Simulation summary

compound; functional; Ev(film) - Ev(substrate) [eV]; Ec(film) - Ec(substrate) [eV]
Cmcm BaPdS2(010) grown on P6_3/mmc TlInS2(0001); r²SCAN+rVV10 with HSE06 band edges; -0.666; -0.247